First-principles data

Compound, System, Method, Remark, "Arrhenius activation energy at 250 °C, relative to the adsorbed state [eV]", "lg(A/s⁻¹) for the forward reaction of the adsorbed reactant, T = 250 °C", "log k (base 10, k in s⁻¹) for the surface reaction from the adsorbed state at 250 °C", "Decadic logarithm of the reverse reaction rate constant, k in s⁻¹, at 250 °C", log10 of the reaction probability per surface collision at 250 °C
amorphous SiO2 with 4.1 OH per nm², "reaction C3H9Si* + H2 → C3H10Si + H* at a full inhibitor layer of (dimethylamino)trimethylsilane (bound by SiMe3(NMe2) + H* → SiC3H9* + C2H7N; 2.8 per nm²), 1.45 nm² cell, gas at 10 Pa", transition-state theory on r2SCAN+rVV10, this method missed its lab check on layers' densities and losses; one patch of a glass that a learned potential made; the slab has a lower form, 2.45, 9.1, -14.5, -2.9, -26.4